Q: What does LDA give for a neutral zinc vacancy (VZn) (site 3 of 3) in Zn12In intermetallic (space group C2/m) (in the indium-rich limit, using a cell of 26 atoms) (remark: doubtful: it includes the strain energy of another functional's geometry)?
A: The defect formation enthalpy ΔHf is 1.22 eV.

Task: estimate the r2SCAN result for a neutral H interstitial in PdCuTe4 (space group P2/m) (24-atom cell, from the pure elements).
Answer: defect formation enthalpy ΔHf 0.68 eV

Q: What does PET-MAD-S 1.6 (machine-learned potential) give for a neutral zinc vacancy (VZn) (site 4 of 4) in Ta3MoZn8 intermetallic (space group P3m1) (vs. pure elements, 36 atoms/cell)?
A: The defect formation enthalpy ΔHf is 1.55 eV.

Task: estimate the r²SCAN+D3(BJ) result for a neutral oxygen self-interstitial (O_i) in La4YLuO9 (lanthanum yttrium lutetium oxide) (space group Cm) (vs. pure elements, 30 atoms/cell).
Answer: defect formation enthalpy ΔHf 0.84 eV

Task: estimate the LDA result for a neutral gallium antisite on the magnesium site (GaMg) in MgPd2Ga intermetallic (space group Fm-3m) (vs. pure elements, 32 atoms/cell) (remark: doubtful: it includes the strain energy of another functional's geometry).
Answer: defect formation enthalpy ΔHf 0.40 eV

Task: estimate the rev-vdW-DF2 result for a neutral calcium antisite on the strontium site (CaSr) in SrCa2LaIr intermetallic (space group P4/mmm) (vs. pure elements, 30 atoms/cell) (remark: doubtful: it includes the strain energy of another functional's geometry).
Answer: defect formation enthalpy ΔHf 0.05 eV

Q: What does r2SCAN give for a neutral iron vacancy (VFe) (site 3 of 3) in ZrFe12 intermetallic (space group Immm) (in the iron-rich limit, using a cell of 26 atoms)?
A: The defect formation enthalpy ΔHf is 2.16 eV.

Task: estimate the HSE06 result for a neutral boron self-interstitial (B_i) in BaRu2BP (space group I4mm) (vs. pure elements, 25 atoms/cell) (remark: doubtful: it includes the strain energy of another functional's geometry).
Answer: defect formation enthalpy ΔHf 2.39 eV

Task: estimate the SOGGA result for a neutral scandium vacancy (VSc) (8-fold site) in Sc3Ir2Cu intermetallic (space group P4/mmm) (vs. pure elements, 24 atoms/cell) (remark: doubtful: it includes the strain energy of another functional's geometry).
Answer: defect formation enthalpy ΔHf 4.57 eV

Task: estimate the HSE06 result for a neutral gold antisite on the magnesium site (AuMg) in Mg3AuN (magnesium gold nitride) (space group Pm-3m) (vs. pure elements, 40 atoms/cell) (remark: doubtful: it includes the strain energy of another functional's geometry).
Answer: defect formation enthalpy ΔHf 1.49 eV

Q: What does r2SCAN give for a neutral vanadium antisite on the ruthenium site in TaVRuAl intermetallic (space group F-43m) (vs. pure elements, 32 atoms/cell) (remark: doubtful)?
A: The defect formation enthalpy ΔHf is 1.09 eV.

Task: estimate the HSE06 result for a neutral indium vacancy (VIn) (site 2 of 6) in In6GaSb7 (indium gallium antimonide) (space group P1) (vs. pure elements, 28 atoms/cell) (remark: doubtful: it includes the strain energy of another functional's geometry).
Answer: defect formation enthalpy ΔHf 3.22 eV

Task: estimate the OFR2 result for a neutral lanthanum vacancy (VLa) in La3AlO (lanthanum aluminum oxide) (space group Pm-3m) (vs. pure elements, 40 atoms/cell) (remark: doubtful: it includes the strain energy of another functional's geometry).
Answer: defect formation enthalpy ΔHf 1.84 eV

Task: estimate the r2SCAN result for a neutral selenium vacancy (VSe) (site 1 of 3) in Hg7Se3Te4 (space group Cm) (vs. pure elements, 42 atoms/cell).
Answer: defect formation enthalpy ΔHf 1.27 eV

Task: estimate the PET-OMat-S (machine-learned potential) result for a neutral B interstitial in RuIr3 (space group Pm-3m) (32-atom cell, Ru-rich).
Answer: defect formation enthalpy ΔHf 0.63 eV

Q: What does PET-OMat-S (machine-learned potential) give for a neutral titanium vacancy (VTi) in Ta3WTi2C6 (tantalum tungsten titanium carbide) (space group P-1) (vs. pure elements, 24 atoms/cell)?
A: The defect formation enthalpy ΔHf is 5.14 eV.